{"compound": "AgC4N3", "space_group": "Pc", "system": "no spin", "method": "r2SCAN+D4", "calculated density [g/cm3]": 2.74}
{"compound": "TiVGaGeC", "space_group": "Pnma", "method": "r²SCAN", "calculated density [g/cm3]": 6.14, "E_hull (compound itself excluded from the hull) [meV per atom]": 35, "cohesive energy [eV per atom]": 5.31, "total density of states (TDOS) at E_F [per eV per atom]": 0.29}
{"compound": "LiGd2SiB3O10", "space_group": "Pc", "method": "r²SCAN", "calculated density [g/cm3]": 5.50, "E_hull (compound itself excluded from the hull) [meV per atom]": 2, "cohesive energy [eV per atom]": 6.66}
{"compound": "Li4Mg2GeSi3Te4S8", "space_group": "P1", "method": "r²SCAN", "calculated density [g/cm3]": 3.10, "E_hull (compound itself excluded from the hull) [meV per atom]": 65, "cohesive energy [eV per atom]": 3.67}
{"compound": "TaCuGa2", "space_group": "P4/mmm", "method": "r²SCAN", "calculated density [g/cm3]": 10.95, "E_hull (compound itself excluded from the hull) [meV per atom]": 40, "cohesive energy [eV per atom]": 4.58, "total density of states (TDOS) at E_F [per eV per atom]": 0.20}
{"compound": "CsHf4Ti2Si10Te2", "space_group": "P-4m2", "method": "r2SCAN+rVV10", "calculated density [g/cm3]": 7.01, "E_hull (compound itself excluded from the hull) [meV per atom]": 37, "cohesive energy [eV per atom]": 5.45, "total density of states (TDOS) at E_F [per eV per atom]": 0.26}
{"compound": "V7N9", "space_group": "P-31m", "method": "r²SCAN", "calculated density [g/cm3]": 5.39, "E_hull (compound itself excluded from the hull) [meV per atom]": 166, "cohesive energy [eV per atom]": 5.76, "total density of states (TDOS) at E_F [per eV per atom]": 0.29}
{"compound": "Sr2CaAl2N4", "space_group": "C2/c", "method": "r²SCAN", "calculated density [g/cm3]": 4.15, "E_hull (compound itself excluded from the hull) [meV per atom]": 12, "cohesive energy [eV per atom]": 4.80}
{"compound": "BC2N", "space_group": "Pmm2", "method": "r2SCAN+rVV10", "calculated density [g/cm3]": 3.50, "E_hull (compound itself excluded from the hull) [meV per atom]": 199, "cohesive energy [eV per atom]": 7.13}
{"compound": "Cu2Mn2Mo3O12", "space_group": "P212121", "method": "r2SCAN+U", "calculated density [g/cm3]": 4.72}
{"compound": "Fe2VO4(AsO4)", "space_group": "Pmmn", "method": "r2SCAN+U", "calculated density [g/cm3]": 4.28, "E_hull (compound itself excluded from the hull) [meV per atom]": 4}
{"compound": "Li4CuGa2SbS8", "space_group": "Pc", "method": "r2SCAN+rVV10", "calculated density [g/cm3]": 3.16, "E_hull (compound itself excluded from the hull) [meV per atom]": 21, "cohesive energy [eV per atom]": 3.71}
{"compound": "Ba3Si2Po6", "space_group": "R-3c", "method": "r²SCAN", "calculated density [g/cm3]": 6.17, "E_hull (compound itself excluded from the hull) [meV per atom]": 43, "cohesive energy [eV per atom]": 3.58}
{"compound": "Pt5SnP", "space_group": "P4/mmm", "method": "r²SCAN", "calculated density [g/cm3]": 16.80, "E_hull (compound itself excluded from the hull) [meV per atom]": 19, "cohesive energy [eV per atom]": 5.42, "total density of states (TDOS) at E_F [per eV per atom]": 0.33}
{"compound": "Dy6Ni17Si6", "space_group": "Fm-3m", "method": "r²SCAN", "calculated density [g/cm3]": 8.93, "E_hull (compound itself excluded from the hull) [meV per atom]": 69, "total density of states (TDOS) at E_F [per eV per atom]": 0.76}
{"compound": "Li2Mg3SnP4", "space_group": "I-42m", "method": "r²SCAN", "calculated density [g/cm3]": 2.62, "E_hull (compound itself excluded from the hull) [meV per atom]": 80, "cohesive energy [eV per atom]": 3.14}